DFT results

Formula, Symmetry, Case, Theory, Remark, Result
zirconium disilicide, Cmcm, "point defect Mo_Si, lowest-energy inequivalent site", RPBE on r2SCAN geometries, not checked against measurements, "Mo impurity formation energy, referenced to bulk Mo and bulk Si 1.78 eV"
niobium diboride, P6/mmm, point defect Au_B, RPBE on r2SCAN geometries, not checked against measurements, "Au impurity formation energy, referenced to bulk Au and bulk B 4.24 eV"
vanadium mononitride, P-6m2, point defect Sn_i, optB86b-vdW on r2SCAN geometries, not checked against measurements; it pushes an atom of V off its site, heat of solution of Sn from bulk tin 15.50 eV
an extra Sn atom in amorphous Hf41Si11N48, -, "relaxed from the largest voids, mean over sites", RPBE on r2SCAN geometries, not checked against measurements; a learned potential made the glass, heat of solution relative to bulk Sn 1.53 eV
tantalum mononitride, P-6m2, point defect Zn_Ta, RPBE on r2SCAN geometries, not checked against measurements, "Zn impurity formation energy, referenced to bulk Zn and bulk Ta 3.83 eV"
Hf2Si2O5N2 in non-crystalline form, -, "one Ar atom, lowest-energy site in one cell, centered 2.4 Å from the nearest atom of the pristine glass, shortest contact Ar–O 2.75 Å", rev-vdW-DF2 on r2SCAN+rVV10 geometries, not checked against measurements; a learned potential made the glass; the energy may include a settling of the glass, "solution energy E_sol (gas-phase reference, negative = bound) 0.47 eV"
tungsten, Pm-3n, "point defect Pt_W, lowest-energy inequivalent site", RPBE on r2SCAN geometries, not checked against measurements, heat of solution of Pt from bulk platinum -0.25 eV
trimolybdenum silicide, Pm-3n, point defect Zr_Mo, RPBE on r2SCAN geometries, not checked against measurements, "Zr impurity formation energy, referenced to bulk Zr and bulk Mo -0.04 eV"